Ba6Ge25 (P4132): theory against experiment

### Debye temperature
| source | value | notes |
|---|---|---|
| PBE+D3 | 233 K | calculated |
| revPBE+D3 | 236 K | calculated |
| DFT (PBEsol) | 243 K | calculated |
| RPBE | 202 K | calculated |
| r2SCAN+rVV10 | 250 K | calculated |
| DFT (r2SCAN) | 236 K | calculated |
| revPBE | 205 K | calculated |
| r2SCAN+D3 | 248 K | calculated |
| DFT (PBE) | 216 K | calculated |
| BLYP | 187 K | calculated |
| measured | 310 K | type-IX clathrate, calorimetric, heat capacity |

### Lattice constant a
| source | value | notes |
|---|---|---|
| PBE0 | 14.63 Å | calculated |
| BLYP | 15.24 Å | calculated |
| r2SCAN+D3 | 14.54 Å | calculated |
| DFT (PBEsol) | 14.49 Å | calculated |
| r2SCANh | 14.62 Å | calculated |
| hybrid DFT (HSE06) | 14.64 Å | calculated |
| AM05 | 14.53 Å | calculated |
| DFT-LDA | 14.34 Å | calculated |
| RPBE | 14.99 Å | calculated |
| HSE06+D3 | 14.36 Å | calculated |
| DFT (PBE) | 14.79 Å | calculated |
| DFT (r2SCAN) | 14.65 Å | calculated |
| r2SCAN+rVV10 | 14.55 Å | calculated |
| PBE+D3 | 14.56 Å | calculated |
| measured | 14.563 Å | 298 K, XRD |